Ni(PF3)4(ads) on (Al,Ni)-terminated NiAl(110) with CH3(ads) already present at 2.4 nm⁻², A = 1.64 nm² by RPBE//rev-vdW-DF2 (remark: the same calculation in rev-vdW-DF2 missed its lab check on clean surfaces) -> adsorption energy E_ads (negative = bound) 0.24 eV, coverage-induced change in adsorption energy from the clean surface (positive if weaker) 0.06 eV
Ru(dmbd)(CO)3 adsorbed on Ru(10-15), dmbd: 2,3-dimethylbutadiene by r2SCAN+rVV10//rev-vdW-DF2 (remark: the same calculation in rev-vdW-DF2 missed its lab check) -> adsorption energy E_ads (negative = bound) -5.60 eV, ΔEf [Ru(s), CH4(g), H2O(g), H2(g) reference] 7.05 eV
Mo(CO)6 + bare rutile SnO2(110) system, non-dissociative adsorption, θ = 0.78 nm⁻² by ωB97M-V//r2SCAN+rVV10 (remark: not checked against measurements; depends on the slab's thickness) -> adsorption energy (negative if bound) -1.25 eV
Si2Cl6 adsorbed on Si-terminated CoSi2(111) precovered with 2.7 Me-amd per nm², 1.49 nm² cell, Me-amd: N,N'-dimethylacetamidinate by optB88-vdW//rev-vdW-DF2 (remark: the same calculation in rev-vdW-DF2 missed its lab check on clean surfaces; the layer has a lower arrangement that the search missed) -> adsorption energy E_ads (negative = bound) -0.79 eV
NH3 adsorbed on Rh(111) precovered with 1.3 hfac per nm², 1.57 nm² cell, hfac: hexafluoroacetylacetonate by rev-vdW-DF2 (remark: this method missed its lab check on clean surfaces) -> adsorption energy E_ads (negative = bound) -1.66 eV
IrF6 on IrSi(011) (axes b < a < c), Si termination, precovered with 7.6 Cl per nm², A = 1.57 nm² by r2SCAN+rVV10//rev-vdW-DF2 (remark: the same calculation in rev-vdW-DF2 missed its lab check on clean surfaces) -> adsorption energy E_ads (negative = bound) -2.74 eV
NH2 adsorbed on Ge(100)-(2×1), with one SH and one H on each dimer, and every SH on the same side of the row, coverage 0.78 per nm², intact by RPBE-D3//r2SCAN+rVV10 (remark: not checked against measurements; at best metastable, as a reacted form is lower in r2SCAN+rVV10; a bond of the surface opens) -> adsorption energy (negative if bound) -1.54 eV
InMe3 adsorbed on hydroxylated MgO(111), with 13.1 bridging OH per nm², non-dissociative adsorption, θ = 1.09 nm⁻² by RPBE-D3//r2SCAN+rVV10 (remark: not checked against measurements) -> adsorption energy (negative if bound) -1.18 eV
SiMe3Cl adsorbed on 4H-SiC(000-1), with one H on each top C atom, non-dissociative adsorption, θ = 1.02 nm⁻² by r2SCAN+rVV10 (remark: not checked against measurements) -> adsorption energy (negative if bound) -0.35 eV
NO adsorbate on Al/Cu-terminated η2-CuAl(001) slab (axes b < c < a) by optB88-vdW//rev-vdW-DF2 (remark: the same calculation in rev-vdW-DF2 missed its lab check) -> adsorption energy E_ads (negative = bound) -2.79 eV, formation energy relative to NH3(g), H2O(g) and H2(g) 1.31 eV
Rh(acac)3 adsorbed on Al/Rh-terminated RhAl(110), acac: acetylacetonate by r2SCAN+rVV10//rev-vdW-DF2 (remark: the same calculation in rev-vdW-DF2 missed its lab check) -> adsorption energy E_ads (negative = bound) -2.05 eV
HI on CH2CHCH2-precovered Ir(111) (2.9 CH2CHCH2/nm²), A = 1.03 nm² by RPBE//rev-vdW-DF2 (remark: the same calculation in rev-vdW-DF2 missed its lab check on clean surfaces; an adsorbed state may be short-lived) -> adsorption energy E_ads (negative = bound) 0.00 eV, coverage-induced change in adsorption energy from the clean surface (positive if weaker) 0.09 eV